Calculated properties

| Compound | Method | Remark | Result |
|---|---|---|---|
| In(001)/BaPd(010) interface, lattice match 2 | r2SCAN+rVV10 | - | work of separation 1.27 J/m²; shortest distance across 2.72 Å; contact potential 1.91 eV |
| Pt(100)/YNiSb(110) interface, lattice match 3 | r2SCAN+rVV10 | this method failed a lab check: work of separation | work of separation 3.62 J/m² |
| LaS(100)/PtGe2(010) interface | r2SCAN+rVV10 | - | work of separation 1.82 J/m²; shortest distance across 3.09 Å; contact potential -2.77 eV |
| Nb2O5(001)/AlGaN2(010) [wurtzite (10-10)] interface, lattice match 2 | r2SCAN+rVV10 | - | work of separation 0.808 J/m²; shortest distance across 1.90 Å; interface dipole 0.872 eV |